Simulation summary

sapphire (Al2O3), iron interstitial defect, charge state +1, 3 unpaired electrons | PBEsol (remark: sensitive to a small gap between the defect's levels) | on-site force constant of Fe (softest direction) 12.8 eV/Å² | on-site force constant of Fe (intermediate direction) 13.3 eV/Å² | on-site force constant of Fe (stiffest direction) 24.1 eV/Å²